{"formula": "CaPtAs", "sg": "P-6m2", "case": "(11-20) facet, 8.4 Å thick layer", "xc": "PET-MAD-S 1.6 (machine-learned potential)", "surface energy [J/m2]": 1.06}
{"formula": "Cr2NiB2", "sg": "Immm", "case": "(100) facet, 10.6 Å thick layer", "xc": "LDA", "remark": "doubtful: it includes the strain energy of another functional's geometry", "surface energy [J/m2]": 4.49}
{"formula": "Ga3N2P", "sg": "C2", "case": "(100) facet, 10.1 Å thick layer", "xc": "r²SCAN", "surface energy [J/m2]": 0.97}
{"formula": "Ir3B2", "sg": "Fdd2", "case": "(010) facet, 6.0 Å thick layer", "xc": "r²SCAN", "surface energy [J/m2]": 2.83}
{"formula": "BaCaAu2", "sg": "P4/mmm", "case": "(110) facet, 8.0 Å thick layer", "xc": "AM05", "remark": "doubtful: it includes the strain energy of another functional's geometry", "surface energy [J/m2]": 0.71}
{"formula": "VPdS2", "sg": "P-6m2", "case": "(11-20) facet, 4.6 Å thick layer", "xc": "GGA-PBEsol", "surface energy [J/m2]": 1.24}
{"formula": "RbLaSe2", "sg": "R-3m", "case": "(11-20) surface, 8.8 Å film", "xc": "r2SCAN+D3(BJ)", "surface energy [J/m2]": 0.69}
{"formula": "LiBaGaP2", "sg": "C2/m", "case": "(100) facet, 16.2 Å thick layer", "xc": "LDA", "remark": "doubtful: it includes the strain energy of another functional's geometry", "surface energy [J/m2]": 1.00}
{"formula": "YNb2O6", "sg": "C2/m", "case": "(010) facet, 5.7 Å thick layer", "xc": "SevenNet-0 (machine-learned potential)", "surface energy [J/m2]": 0.63}
{"formula": "KFeAs", "sg": "P4/nmm", "case": "(100) facet, 3.8 Å thick layer", "xc": "GGA-PBEsol", "surface energy [J/m2]": 0.66}
{"formula": "Ca4Pt3", "sg": "R-3m", "case": "(10-11) surface, 8.3 Å film", "xc": "HSE", "remark": "doubtful: it includes the strain energy of another functional's geometry", "surface energy [J/m2]": 0.83}
{"formula": "Co2Pd2Ni3", "sg": "Imm2", "case": "(010) surface, 8.8 Å film", "xc": "LDA", "remark": "doubtful: it includes the strain energy of another functional's geometry", "surface energy [J/m2]": 2.92}
{"formula": "BaGaSbF", "sg": "P4/nmm", "case": "(100) facet, 9.6 Å thick layer", "xc": "TM", "remark": "doubtful: it includes the strain energy of another functional's geometry", "surface energy [J/m2]": 0.46}
{"formula": "LaY2Ni4Zn2", "sg": "C2/m", "case": "(010) surface, 4.1 Å film", "xc": "r²SCAN", "surface energy [J/m2]": 1.34}
{"formula": "CoPd2Al3", "sg": "P4/mmm", "case": "(101) facet, 11.1 Å thick layer", "xc": "TM", "remark": "doubtful: it includes the strain energy of another functional's geometry", "surface energy [J/m2]": 2.37}
{"formula": "ZrTiO4 (zirconium titanate)", "sg": "P2_1", "case": "(001) facet, 10.2 Å thick layer", "xc": "SCAN", "remark": "doubtful: it includes the strain energy of another functional's geometry", "surface energy [J/m2]": 2.68}
{"formula": "WFe2Ni", "sg": "I-4m2", "case": "(100) facet, 7.2 Å thick layer", "xc": "GGA-PBEsol", "surface energy [J/m2]": 3.32}
{"formula": "Sc3GeTe2", "sg": "Fddd", "case": "(001) facet, 12.0 Å thick layer", "xc": "HSE", "remark": "doubtful: it includes the strain energy of another functional's geometry", "surface energy [J/m2]": 1.40}
{"formula": "NbPtSi", "sg": "Pnma", "case": "(001) surface, 14.7 Å film", "xc": "PET-OMat-S (machine-learned potential)", "surface energy [J/m2]": 2.15}
{"formula": "USb (uranium antimonide)", "sg": "Fm-3m", "case": "(001) facet, 15.2 Å thick layer", "xc": "PET-OMat-S (machine-learned potential)", "surface energy [J/m2]": 0.66}
{"formula": "VPd", "sg": "Pnma", "case": "(100) surface, 4.6 Å film", "xc": "HSE", "remark": "doubtful: it includes the strain energy of another functional's geometry", "surface energy [J/m2]": 1.38}
{"formula": "ZrAgAl", "sg": "Cmcm", "case": "(100) facet, 9.3 Å thick layer", "xc": "LDA", "remark": "doubtful: it includes the strain energy of another functional's geometry", "surface energy [J/m2]": 1.90}
{"formula": "Nb5Te4", "sg": "I4/m", "case": "(101) facet, 13.7 Å thick layer", "xc": "SOGGA", "remark": "doubtful: it includes the strain energy of another functional's geometry", "surface energy [J/m2]": 1.39}
{"formula": "Sc2TiMnSi2", "sg": "P-4m2", "case": "(001) facet, 21.1 Å thick layer", "xc": "LDA", "remark": "doubtful: it includes the strain energy of another functional's geometry", "surface energy [J/m2]": 1.28}
{"formula": "HfZr3N2", "sg": "Amm2", "case": "(010) facet, 15.2 Å thick layer", "xc": "HSE", "remark": "doubtful: it includes the strain energy of another functional's geometry", "surface energy [J/m2]": 2.25}
{"formula": "MgZrPtPd", "sg": "F-43m", "case": "(110) facet, 13.7 Å thick layer", "xc": "HSE", "remark": "doubtful: it includes the strain energy of another functional's geometry", "surface energy [J/m2]": 1.41}
{"formula": "ScAgTe2", "sg": "R3m", "case": "(11-20) facet, 6.3 Å thick layer", "xc": "PET-OMAD-S+D3(BJ) (machine-learned potential)", "surface energy [J/m2]": 0.75}
{"formula": "K2Li2SnTe4", "sg": "Fmm2", "case": "(110) surface, 13.0 Å film", "xc": "HSE", "remark": "doubtful: it includes the strain energy of another functional's geometry", "surface energy [J/m2]": 0.19}
{"formula": "V4N2PAs", "sg": "P-6m2", "case": "(11-20) facet, 4.5 Å thick layer", "xc": "r²SCAN", "surface energy [J/m2]": 1.62}
{"formula": "TiMo3", "sg": "P2_1/m", "case": "(010) facet, 4.4 Å thick layer", "xc": "r²SCAN", "surface energy [J/m2]": 2.79}
{"formula": "BaFe2Se4", "sg": "I4/m", "case": "(100) facet, 3.8 Å thick layer", "xc": "GGA-PBEsol", "remark": "doubtful", "surface energy [J/m2]": 0.30}
{"formula": "okayamalite (Ca2B2SiO7)", "case": "(100) facet, 7.1 Å thick layer", "xc": "r²SCAN", "surface energy [J/m2]": 0.93}